{"formula": "Sc3CoRu2", "sg": "Cmmm", "xc": "DFT-r2SCAN", "ΔH_f [eV atom⁻¹]": -0.5}
{"formula": "Bi2Si3O9", "sg": "P63/m", "xc": "DFT-HSE06", "ΔH_f [eV atom⁻¹]": -2.3}
{"formula": "K5Na3Nb5W3O24", "sg": "P1", "xc": "DFT-r2SCAN", "ΔH_f [eV atom⁻¹]": -2.6}
{"formula": "PdTl2", "sg": "I4/mcm", "xc": "DFT-r2SCAN", "ΔH_f [eV atom⁻¹]": -0.2}
{"formula": "Hf3Si2", "sg": "P4/mbm", "xc": "optB86b-vdW", "ΔH_f [eV atom⁻¹]": -0.8}
{"formula": "AlSe", "sg": "R3m", "xc": "r²SCAN+rVV10", "ΔH_f [eV atom⁻¹]": -0.8}
{"formula": "Li2Ta4O11", "sg": "R-3c", "xc": "r²SCAN+rVV10", "ΔH_f [eV atom⁻¹]": -3.0}
{"formula": "Zr2Ni6Cu", "sg": "C2/m", "xc": "DFT-r2SCAN", "ΔH_f [eV atom⁻¹]": -0.4}